Calculated properties

F grain-boundary diffusion in fcc Ir along the Σ5 (210)[001] symmetric tilt boundary; DFT (r2SCAN) (remark: this method missed its lab check); E(substitutional F) − E(most stable F state there): 0.00 eV; energy of the F_Ir–v_Ir pair above the most favourable F configuration there: 0.45 eV; E(F_i) − E(most stable F state there): 0.23 eV
Si-C bond cleavage of the SiF3-CH2Cl cluster by F⁻ in aqueous solution (pristine or plasma-exposed low-k film model), 3 additional explicit water molecules, 1 M etchant, associative mechanism; r²SCAN-D4/SMD//B3LYP-D4 (remark: this method missed its lab check); ΔG of the first intermediate (adduct) vs. separated reactants at 25 °C: -27.3 kJ mol⁻¹; relative free energy of TS2 at 25 °C (Si-O bond formation, separated reactants taken as zero): -10.2 kJ mol⁻¹; Gibbs free energy of the second intermediate (adduct) relative to the separated reactants at 25 °C: -17.9 kJ mol⁻¹; Gibbs free energy of TS3 relative to separated reactants, Si-C cleavage with H transfer, at 25 °C: 72.5 kJ mol⁻¹; product-complex free energy at 25 °C, referenced to the free reactants: -133.8 kJ mol⁻¹
MoSi2 (moly disilicide) (I4/mmm), bound H–vacancy pair, with the vacancy on the Mo site,; PBEsol on rescaled r²SCAN geometries (remark: not checked against measurements); log₁₀(N_vac/N_host) for a trapped H fraction of 0.5 at T = 100 °C: -8.0; log₁₀(N_vac/N_host) for a trapped H fraction of 0.5 at T = 400 °C: -4.7; log₁₀(N_vac/N_host) for a trapped H fraction of 0.5 at T = 800 °C: -3.2
Ru(0001), with a quarter layer of O in hcp hollows (2×2), surface Ru atom (bonded to 9 Ru, and to 2 C of the adsorbate; 1.2 Å below the adsorbate-free surface's top heavy atom) beside intact adsorbed CpH, coverage 0.99 per nm²; r²SCAN on r²SCAN+rVV10 geometries (remark: a bond of the surface opens); Ru Bader charge (ground state): 0.11 e; QTAIM charge of Ru in the presence of the core hole, including the hole's charge: -0.21 e
MgO (Fm-3m), Sc on Mg's site next to a vacancy of Mg, charge +2, spin 3/2, about C2v symmetry, nucleus: Mg with 6 O at 2.01 to 2.24 Å, 2.24 Å from the atom with the most spin, mean of 2 alike; r²SCAN on HSE06 geometries (remark: the isotropic part lacks core polarization); ²⁵Mg Fermi contact term a_iso: 1.51 MHz; anisotropic ²⁵Mg hyperfine coupling constant b (A∥ = a + 2b): -0.21 MHz
Cl⁺ fragment ion production via e⁻ + Ti(GeH3)Cl3 → Ti(GeH3)Cl2 + Cl⁺ + 2e⁻ in the gas phase; CCSD(T)//ωB97X-D3(BJ) (remark: not checked against measurements; some of this molecule's thresholds have a large triples correction); thermodynamic threshold energy at 0 K: 17.29 eV
hydroxylated wz-ZnO(0001) (5.6 μ-OH nm⁻²), surface Zn atom (bonded to 3 O; 1.5 Å below the adsorbate-free surface's top heavy atom) beside reacted AlMe3 (split into C2H6Al (on O) and CH3 (on Zn)), surface coverage 0.92 nm⁻²; HSE06 ΔSCF on r²SCAN+rVV10 geometries (remark: its lab check passed, but had no case like this; the slab has an unscreened polarization field; the slab's own field lowers the top's lines by roughly 0.2 eV against the substrate's; its calibration, in a metal, may not carry over; other products may be lower); Zn 2p3/2 core ionization energy (relative to the vacuum level of the surface with no adsorbate, calibrated using one experimental peak): 1024.74 eV
HfF4(-111), reaction Hf* + 4 F* + 2 Zn(C2H5)2(g) → Hf vacancy + HfF2(C2H5)2(g) + 2 ZnF(C2H5)(g) at a top Hf atom (originally bonded to 6 F), 1.78 nm² cell; HSE06-D3(BJ)//r²SCAN+rVV10 (remark: r2SCAN+rVV10 missed its lab check on which materials etch); overall ΔE per removed atom: 4.98 eV
zircon-type ZrSiO4, zinc replacing silicon (Zn_Si), under the most favourable growth conditions for the dopant, Δμ_Zn = -2.18 eV and Δμ_Si = -7.11 eV relative to the elemental phases; r²SCAN with HSE06 band edges + a polaron self-interaction correction (remark: not checked against measurements); formation energy in the -1 charge state with the Fermi level at the valence band maximum: 5.83 eV
I loss from TaI2* to give TaI* and I* on the Al-terminated (110) facet of Al3Ta already carrying 9.3 C adatoms per nm², lateral cell area: 1.4 nm²; optB88-vdW//rev-vdW-DF2 (remark: the same calculation in rev-vdW-DF2 missed its lab check on clean surfaces' barriers; the surface itself rearranges; the layer rearranges into a lower form than its reference; a pose with a barely broken bond is lower; an adsorbed state may be short-lived; the layer has a lower arrangement that the search missed; counts from the reactant's rearranged layer; the top may be too high, as its layer is in a higher form than the reactant's; the search may have missed a lower arrangement of the layer; may include a further rebuilding of the surface); energy barrier for the surface reaction from the adsorbed initial state: 0.50 eV
amorphous indium-zinc oxide (5:1 In:Zn), In atom (bonded to 6 O; 2.71 Å from the defect) at interstitial H (charge +1; as a hydroxyl; nearest metals Zn at 2.4 Å, In at 2.6 Å, In at 2.7 Å, In at 3.0 Å and In at 3.1 Å); DFT (r2SCAN) (remark: not checked against measurements; a learned potential made the glass; without the cell's charged background, about 0.2 eV higher per unit of positive charge; with the core hole its sign may differ); initial-state In 1s core-level binding energy shift relative to the In average in the defect-free film: 0.43 eV; defect-induced initial-state shift in the In 1s binding energy of the same atom: 0.10 eV
InGaZnO4 (indium gallium zinc oxide) (P2/m), zinc-vacancy pair (Zn_Ga–V_O), Ga and Zn ordered in rows, charge 0, spin 1/2, on the O site with 2 Ga and 2 Zn at a mean 1.99 Å, about Cs symmetry, nucleus: Ga with 5 O at 1.86 to 2.17 Å, 3.35 Å from the atom with the most spin, mean of 2 alike; r²SCAN on HSE06 geometries (remark: this charge is never the stable one; the isotropic part lacks core polarization; in a test radical the isotropic part was over 25% off the all-electron value); isotropic hf interaction constant a of ⁶⁹Ga: 34.9 MHz; b(⁶⁹Ga) (axial hf term, A∥ = a + 2b): 0.86 MHz
a-In–Ga–Zn–O with cation ratio In:Ga:Zn = 5:1:3, O atom (bonded to 1 In, 1 Ga and 2 Zn; 3.34 Å from the defect) at interstitial H (charge -1; as a hydroxyl; nearest metals Zn at 2.6 Å, Zn at 2.6 Å, In at 2.6 Å, In at 2.6 Å and Ga at 2.7 Å); LAK on r²SCAN geometries (remark: such values missed their lab check; a learned potential made the glass; metals trap two of the electrons, and in HSE06 such forms are almost never as stable as charge +1; includes a lasting rearrangement of the glass); ¹⁷O quadrupolar coupling constant C_Q: -2.59 MHz
Cu (Fm-3m), Zr-S pair (Zr on Cu's site and S on Cu's site), 108-site supercell, 2.56 Å apart, on lattice sites 2.53 Å apart, sharing no host neighbours; PBEsol on rescaled r²SCAN geometries (remark: the same calculation in r2SCAN missed its lab check on indium's pairs in Cu and Ag); pair binding energy (positive when binding is favorable): 0.466 eV
clean monoclinic ZrO2(001) surface, etch step *Zr + *OH + HCl(g) → *Zr-Cl + H2O(g) (HCl turning OH into H2O; once the site has reacted with 1 HCl), 1.07 nm² slab model; r²SCAN+rVV10 (remark: not checked against measurements; the reference surface relaxed to a lower form; the surface is metastable, as it has a lower form); reactant adsorption energy (negative if bound): -0.63 eV; relative energy of the separated products (separated reactants = 0): -0.14 eV; ΔE (separated reactants → adsorbed products): -0.30 eV
Ca-Zr co-doped h-BN-like AlN (8.33% Ca, 8.33% Zr of cation sites), constrained to be planar, εxx = εyy = +3% referred to the wurtzite phase's (0001) plane, one SQS realization, Al40Ca4Zr4N48; DFT (PBEsol) (remark: not checked against measurements); ΔE vs. wurtzite film: 144.1 meV per formula unit